Crystal & Symmetry & System & Functional & Remark & Result \\
\hline
BaSrY$_{2}$Al$_{2}$Ti$_{2}$O$_{12}$(001) surface & Cm, monoclinic & - & DFT-r2SCAN & may be polar & surface energy per unit area 1.3 J m-2 \\
RaNbO$_{3}$ & Pm-3m, cubic & - & DFT-r2SCAN & - & width of the transparency window above the lowest plasmon 2.51 eV; energy width of the hyperbolic regime 0.00 eV; chroma in the L*a*b* color space 76; lightness index L* 43; redness (a*) 70; color coordinate b* 30 \\
MgSbSe$_{2}$Cl & P2$_{1}$/m, monoclinic & - & HSE06+D3 & - & static relative permittivity 12 \\
TaNbNi$_{4}$Zn$_{2}$ & P4/mmm, tetragonal & - & DFT-r2SCAN & - & magnetic moment 0.0 μB per atom \\
Y2(CN2)3 & C2/m & - & Boltzmann equation in the hybrid HSE06 & - & proportion of lattice thermal conductivity due to interband phonon tunnelling at 300 K (Boltzmann transport, HSE06) 3.42 %; ratio of κ$_{L}$ along the most conductive direction to that along the least conductive at 300 K (Boltzmann transport, HSE06) 2.00; lowest directional lattice thermal conductivity at 300 K from the Boltzmann transport equation with HSE06 6.24 W m-1 K-1; HSE06-BTE average phonon linewidth normalized by frequency at 300 K 1.63 %; orientationally averaged κ$_{ph}$ at T = 300 K from the BTE with HSE06 force constants 8.67 W m-1 K-1; isotropically averaged κ$_{ph}$ for 20 nm grains at 300 K at the HSE06 level 3.7 W m-1 K-1 \\
Tl$_{4}$SiS$_{4}$ & Cc, monoclinic & - & HSEsol & - & static relative permittivity 26 \\
HgCd$_{2}$SeS$_{2}$ & Cmc2$_{1}$, orthorhombic & - & Boltzmann equation in r²SCAN+rVV10 & - & wave-like tunneling fraction of the lattice thermal conductivity at 300 K from the Boltzmann transport equation with r2SCAN 10.74 %; anisotropy factor κ$_{lat}$(max)/κ$_{lat}$(min) at T = 300 K from the BTE with the r2SCAN meta-GGA 1.35; lattice thermal conductivity along the least conductive direction at 300 K (BTE, r2SCAN) 0.85 W m-1 K-1; mean relative phonon linewidth at 300 K (BTE, r2SCAN) 3.58 %; κ$_{l}$,avg (300 K, phonon BTE, r2SCAN) 0.98 W m-1 K-1 \\
CaV$_{2}$O$_{5}$ & Pmmn, orthorhombic & temperature: 300 & r²SCAN+U & without scattering by spins & phonon thermal conductivity κ$_{ph}$ in the direction where it is highest, from the Boltzmann equation with r2SCAN+U at 300 K 8.17 W m-1 K-1; average κ$_{L}$ at 300 K without isotope scattering (r2SCAN+U, phonon BTE) 6.36 W m-1 K-1; κ$_{L}$ along a at 300 K (BTE, r2SCAN+U) 6.54 W m-1 K-1; r2SCAN+U phonon thermal conductivity in the b direction at 300 K from the Boltzmann transport equation 8.17 W m-1 K-1; r²SCAN+U Boltzmann transport lattice thermal conductivity κ$_{lat}$ along [001] at 300 K 4.27 W m-1 K-1 \\